DFT results

## ordered MgBe2Se1.5Te1.5 [P3m1], in the Cd2Be4Se3Te3 lattice
HSE06 results
remark: doubtful: two programs disagree under PBEsol
effective mass of electrons: 0.24 m₀